Computed values

| Formula | Symmetry | Case | Functional | Surface energy [J/m²] |
|---|---|---|---|---|
| cubic Mn₃SiB | Pm3̄m | (210) surface | DFT (r2SCAN) | 1.36 |